{"formula": "HfF4 on unpassivated, bare Mo(110)", "case": "adsorbed without dissociation, 0.89/nm²", "xc": "r²SCAN+rVV10", "shortest Hf_ads–Mo_surf bond distance [Å]": 2.80, "shortest F_ads–Mo_surf bond distance [Å]": 2.17, "largest Δd(Hf-F) on adsorption [Å]": 0.157}
{"formula": "non-crystalline InGaZnO4 formed by cooling at 270 kelvin per picosecond", "case": "O atom (bonded to 1 In, 2 Ga and 1 Zn at 1.88 to 2.34 Å), melt-quench model no. 5, without defects", "xc": "r²SCAN with semicore states", "remark": "such values missed their lab check; a learned potential made the glass", "¹⁷O quadrupole coupling constant (C_Q) [MHz]": -3.02}
{"formula": "freestanding HfO2 membrane with (101) faces and 8 cation layers, derived from the centrosymmetric Pbcn polymorph", "case": "3 adsorbed H2O per face per 41 Å² surface unit cell, indices based on a 4.9 × 5.7 × 5.2 Å unit cell", "xc": "r²SCAN+rVV10", "remark": "not checked against measurements", "mean bond length in cation plane 1 from each surface, averaged over both sides [Å]": 2.072, "mean bond length in cation plane 2 from each surface, averaged over both sides [Å]": 2.078, "mean bond length in cation plane 3 from each surface, averaged over both sides [Å]": 2.081, "mean bond length in cation plane 4 from each surface, averaged over both sides [Å]": 2.081}
{"formula": "the reaction Ru(Me-amd)2(CO)2(g) + SiH3N(CH3)2(g) → RuSi(s) + 2 CH3NCCH2(g) + CH3NCH2(g) + 2 HCN(g) + 2 CO(g) + 5 H2(g)", "case": "Me-amd: N,N'-dimethylacetamidinate", "xc": "ωB97M-V with measured sublimation enthalpies and rev-vdW-DF2's formation energy of the solid", "remark": "this method missed its lab check", "change in enthalpy on reaction, ΔH, at 298 K [eV]": 6.89}